Simulation summary

Calculations on a neutral Te-on-Ga antisite defect in In₂GaTe₂Se (I4mm) (30-atom cell) with r2SCAN meta-GGA yield a mean outward relaxation of the nearest neighbours around the defect of 0.129 angstrom and a maximum host-atom displacement of 0.273 angstrom. Calculations on a neutral Co vacancy in Rh2CoAl3 (P4/mmm) (24-atom cell) with HSE06 hybrid DFT yield a DOS within ~0.4 eV of E_F of 0.190 states/eV per atom, a spin polarisation in the vicinity of the Fermi level of 11.20 %, a total magnetic moment per cell of 1.759 μB and a highest spin magnetic moment among all atomic sites of 1.238 μB.